First-principles data

Y3I2Cl, two-dimensional crystal by DFT-r2SCAN => work function 4.4 eV
BiSbTe3, Vac_Sb^{0} in a sheet, 20 atoms per supercell, pure elements as reference by DFT-PBEsol (remark: doubtful: the cell, or its vacuum, may be too small for this result) => defect formation enthalpy ΔH_f 1.7 eV
YNiSb in F-43m, Ne_i^{0}, simulation box of 24 atoms by DFT-r2SCAN => calculated largest energy gap near the Fermi level 0.321 eV, calculated energy gap between occupied and unoccupied states 0.321 eV
MnNiAl2(110) surface in P4/mmm, slab thickness = 7.9 Å by DFT-PBE => mean NN distance 2.479 Å, film thickness t from the outermost nuclear positions 6.161 Å, smallest interatomic separation 2.420 Å